Q: What does r²SCAN+rVV10 with HSE06 band edges give for monoclinic Nb₆C₅(11-1) on top of cubic SrS(100) (remark: this method failed a lab check: a barrier's change between two metals on one substrate)?
A: The n-type SBH is 0.15 eV and the p-type SBH is 3.27 eV.